Calculated properties

Q: What does HSE06 on r2SCAN geometries give for a Zn atom (neighbours O at 1.79, 1.84 and 1.98 Å; nearest metal Zn at 2.79 Å; 2.36 Å from the defect) at an O vacancy (charge +2; the missing O was bonded to 4 Zn; nearest metals Zn at 2.4 Å, Zn at 2.5 Å, Zn at 2.7 Å, Zn at 2.8 Å and Zn at 3.2 Å) in Ga-Zn-O in the amorphous phase (Ga:Zn at. ratio 1:2) (remark: such values missed their lab check; a learned potential made the glass)?
A: The quadrupole coupling C_Q of ⁶⁷Zn is 56.5 MHz and the field-gradient asymmetry η is 0.84.

Task: estimate the DFT (r2SCAN) result for a Zn atom (bonded to 4 O; 3.23 Å from the defect) at an O vacancy with one H 2.3 Å away (charge -1; as H on metal; the missing O was bonded to 2 Ga and 1 Zn; the metals nearest to the vacant site are Ga at 1.6 Å, Ga at 1.8 Å, Zn at 2.5 Å, Zn at 2.9 Å and Zn at 3.3 Å) in Ga-Zn-O in the amorphous phase (Ga:Zn at. ratio 1:5) (remark: such values missed their lab check; a learned potential made the glass; metals trap two of the electrons, and in HSE06 such forms are almost never as stable as charge +1).
Answer: quadrupole coupling C_Q of ⁶⁷Zn 22.3 MHz and field-gradient asymmetry η 0.62

Q: What does HSE06 on r2SCAN geometries give for a Zn atom (neighbours O at 1.85, 1.86, 2.13 and 2.15 Å; nearest metal Zn at 2.77 Å; 2.11 Å from the defect) at an O vacancy (charge +2; the missing O was bonded to 1 In and 2 Zn; nearest metals Zn at 2.0 Å, Zn at 2.1 Å, In at 2.2 Å, Zn at 3.4 Å and Zn at 3.6 Å) in In-Zn-O in the amorphous phase (In:Zn at. ratio 1:1) (remark: such values missed their lab check; a learned potential made the glass)?
A: The quadrupole coupling C_Q of ⁶⁷Zn is -41.8 MHz and the field-gradient asymmetry η is 0.21.

Task: estimate the LAK on r2SCAN geometries result for a Zn atom (bonded to 4 O; 3.91 Å from the defect) at interstitial H (charge -1; as H on metal; nearest metals In at 1.8 Å, In at 2.3 Å, Ga at 2.4 Å, Ga at 2.7 Å and Ga at 3.1 Å) in amorphous phase of In-Ga-Zn-O with 1:3:2 cation stoichiometry (remark: such values missed their lab check; a learned potential made the glass; usually not the lowest form at this charge; includes a lasting rearrangement of the glass; the sign means little, as η is near 1).
Answer: quadrupole coupling C_Q of ⁶⁷Zn -24.0 MHz